First-principles data

Y4N2STe2 [C2/m], -0.8% uniaxial strain along [001] by HSE06 => volume per atom 24.0 Å³/atom
VNi4Si5 [P3m1] by MACE-MPA-0 (machine-learned potential) => lowest Γ-point phonon frequency excluding acoustic modes (imaginary reported as negative) 79.30 cm⁻¹
NiAu2 [C2/m] by MACE-MPA-0 (machine-learned potential) => lowest Γ-point phonon frequency excluding acoustic modes (imaginary reported as negative) 60.27 cm⁻¹
Zr4Se2TeS5 [Cm] by DD-r²SCANH => computed band-gap energy 1.03 eV